First-principles data

| Formula | Case | Theory | Remark | Charge state with minimum formation energy at the Si0.75Ge0.25 VBM [e] | Stable charge state at the CBM of Si0.75Ge0.25 [e] |
|---|---|---|---|---|---|
| Ni on Si's site near the interface of pseudomorphic Si0.75Ge0.25 on Si(001) | 1.9 Å into the Si from interface 1, at a site bonded to 4 Si | TASK | one site in one model; shallow levels aren't counted | 0.00 | -2 |
| SiO2/Si0.75Ge0.25(001) interface with the Si0.75Ge0.25 strained to Si | Si dangling bond (backed by two Si and one Ge, a centre of the Pb family) with added S near the interface, depth in Si0.75Ge0.25 = 0.9 Å, relative to interface 1 | HSE | one site in one model; shallow levels aren't counted; a lower structure may be missing; the passivant also bonds to other atoms; the defect moves or rebonds away from this site | 1 | -1 |